At the optB88-vdW//r²SCAN+rVV10 level, the reaction [C4H9S]* + Mo(NtBu)2(NMe2)2 → NMe2* + [C4H9S]Mo(NtBu)2(NMe2) (Mo(NtBu)2(NMe2)2 = bis(tert-butylimido)bis(dimethylamido)molybdenum) at a full inhibitor layer of butanethiol (bound by BuSH → C4H9S* + ½ H2; 5.9 per nm²) on Mo(110) (clean surface) (lateral cell area: 1.54 nm²) (remark: not checked against measurements; a surface atom is drawn up, over an unknown barrier; an inhibitor lifts off the surface, over an unknown barrier; from a constrained structure, not a true saddle) shows an E_TS − E(separated reactants) of 7.44 eV and an E_a from the adsorbed state of 8.35 eV.